## Ge₂PtRh₃ (Pmc2₁)
DFT-r2SCAN results
remark: metallic, and in good metals electrons carry most of the heat
B/G ratio: 3.39
P-wave velocity V_P: 4.89 km s⁻¹
transverse sound velocity: 2.25 km s⁻¹
average sound speed v_avg: 2.53 km s⁻¹
Debye temperature: 311 K
minimum phonon thermal conductivity: 0.89 W/(m K)